DFT results

PBEsol predicts that Ge1 La1 Ta1 (100) (P4/nmm, #129) (6.1 Å thick layer) has an average DOS within approximately ±0.2 eV of the Fermi level of 1.145 states/eV per atom.
vdW-DF3-opt1 gives the point defect Y_Pd⁰ (4-fold site) in Ga4 Pd6 Y1 (P-6m2, #187) (pure-element reservoirs, 33-atom supercell) (remark: doubtful: it includes the strain energy of another functional's geometry) an E_form of 1.3 eV.
N12 predicts that the (110) surface of Pt3Pd2 (I4/mmm) (3.9 Å film) has an average DOS within approximately ±0.2 eV of the Fermi level of 1.953 states/eV per atom.
PBEsol gives P substituting for Sb (3-fold site) in BaSb3 (C2/m) (1 in 24) an energy of substitution of 0.2 eV.
HSE06 predicts that an atomically thin sheet of Se4 Sn1 Zr1 (Imm2, #44) (1-layer-thick film) (remark: doubtful: this k-mesh is coarse for a metal) has an EA of 4.4 eV.
LDA predicts that the point defect N_O (site 1 of 7) in Al2 Ge1 O9 Ti2 (C2/m, #12) (1 out of 18) has a calculated E_gap (HOMO-LUMO) of 0.781 eV.
LDA predicts that Al1 As2 Ga5 P4 (010) (Cm, #8) (11.7 Å thick layer) has an IP of 5.4 eV.
EAM (force field) gives Co4 Fe3 (101) (I4/mmm, #139) (8.3 Å thick layer) a specific surface energy of 2.1 J/m².
HSE06 predicts that Co3 Zn1 (11-20) (R-3m, #166) (5.0 Å thick layer) (remark: doubtful: it includes the strain energy of another functional's geometry) has a specific surface energy of 1.7 J/m².
SevenNet-0 (machine-learned potential) predicts that Nb6Cr7 (R-3m) has a V/N of 15 Å³/atom.
mBEEF predicts that Te8 Ti5 (C2/m, #12) has an average DOS within approximately ±0.4 eV of the Fermi level of 0.741 states/eV per atom.
r2SCAN gives the point defect V_Ta⁰ (site 1 of 2) in a sheet of Mo1 S10 Ta2 W2 (pure-element reservoirs, 30-atom supercell) an E_form of 6.5 eV.
optB88-vdW gives Ge1 La1 Pd2 Sb1 (Cmme, #67) an average DOS within approximately ±0.4 eV of the Fermi level of 0.453 states/eV per atom.
HSE06 predicts that Br5 Na2 Tl3 (110) (C2/m, #12) (8.4 Å thick layer) has a specific surface energy of 0.2 J/m².
DD-RSH-CAM predicts that the point defect In_Al in Al1 Ga3 N1 P3 (Pmm2, #25) (1 out of 4) has a calculated max. energy gap near EF of 1.498 eV and a calculated E_gap (HOMO-LUMO) of 1.498 eV.
rVV10 gives Ta2WMoS8 (Imm2) an average DOS within approximately ±0.4 eV of the Fermi level of 0.361 states/eV per atom.
HISS predicts that δ′-dititanium nitride has a calculated band-gap energy of 0.0 eV.
HISS gives Mo1 Ta5 (110) (P4/mmm, #123) (9.2 Å thick layer) (remark: doubtful: it includes the strain energy of another functional's geometry) a specific surface energy of 2.8 J/m².
PBEsol gives Pb5 S3 Se2 Sn1 Te1 (Cm, #8) a median of the energy distribution of optical transitions of 2.194 eV, a ΔH_mix relative to SnPb5S3Te3 (Cm) and SnPb5S3Se3 (Cm) of 0.123 meV atom⁻¹ and a harmonic mean of the directional hole effective masses of 0.164 m_0.
r2SCAN predicts that Nb4 S2 Se2 Ta1 (C2/m, #12) has a lattice parameter along the a axis of 13.74 angstrom, a b-axis lattice constant of 3.379 angstrom and a unit-cell parameter c of 9.557 angstrom.
HSE06 gives the (001) surface of MgPd2As (Pnma) (14.0 Å film) an electron work function of 4.6 eV.
rev-vdW-DF2 predicts that Al5 Ga1 La2 (010) (Amm2, #38) (9.9 Å thick layer) (remark: doubtful) has an average DOS within approximately ±0.2 eV of the Fermi level of 0.625 states/eV per atom.
LDA gives Au1 Ga1 Sc1 (11-20) (P63/mmc, #194) (8.8 Å thick layer) an average DOS within approximately ±0.2 eV of the Fermi level of 0.703 states/eV per atom.
PBEsol gives the (110) surface of V5RuFe4 (P4/mmm) (8.1 Å film) a net magnetization of 0.1 μB/atom.
r2SCAN predicts that Au5 Cu2 In1 Sn8 (P-1, #2) has an average DOS within approximately ±0.4 eV of the Fermi level of 0.365 states/eV per atom.
BEEF-vdW gives an atomically thin sheet of CuC4N2H4Cl2 (C2/m, #12) (1-layer-thick film) a calculated band-gap energy of 0.6 eV.
PET-OMAD-S+D3(BJ) (machine-learned potential) predicts that Sb substituting for Te (6-fold site) in BaYCuTe3 (Cmcm) (1 in 18) has an energy of substitution of 1.5 eV.
r2SCAN+D3(BJ)-ATM gives C2 Mo1 V1 (10-10) (P-3m1, #164) (7.4 Å thick layer) a specific surface energy of 2.4 J/m².
HSE06 gives the point defect Vac_Te⁰ (site 4 of 5) in Mo3 S3 Te5 V1 (P1, #1) (supercell size: 24 atoms) (remark: doubtful: the average over energy may be far from the value at the Fermi level itself, and can even change the other way) an average DOS within approximately ±0.4 eV of the Fermi level of 0.097 states/eV per atom.
HSE06+D3 gives Br6 Li2 Pt1 (P-31m, #162) a V/N of 26 Å³/atom.
r2SCAN gives the point defect Ag_V in rutile vanadium dioxide (P42/mnm, #136) (1 out of 8) an average DOS within approximately ±0.4 eV of the Fermi level of 0.291 states/eV per atom, a spin polarisation in the vicinity of the Fermi level of 93.78 %, a total spin moment per cell of 4 μB and a maximum spin magnetic moment on a single atom of 1.215 μB.
r2SCAN gives a neutral In-on-Ga antisite (site 1 of 2) in InGa4AlN6 (R3) (24-atom cell, from the pure elements) an E_form of 1.3 eV.